Calculated properties

At the r2SCAN meta-GGA level, zinc nitride fluoride [Pmc21] shows a density of 4.99 g/cm³ and a cohesive energy of 3.16 eV/atom.
At the r2SCAN meta-GGA level, Cs2LaYS4 [R-3m] shows a density of 4.16 g/cm³, an energy above competing phases of 16 meV/atom and a cohesive energy of 4.80 eV/atom.